{"formula": "orthorhombic Hf2ScKO6", "sg": "Amm2", "xc": "r2SCAN", "orientationally averaged effective hole mass (harmonic average) [m_e]": 1.754}
{"formula": "hexagonal GaInAl2O6", "sg": "P-6m2", "xc": "r2SCAN", "remark": "doubtful", "orientationally averaged effective hole mass (harmonic average) [m_e]": 1.666}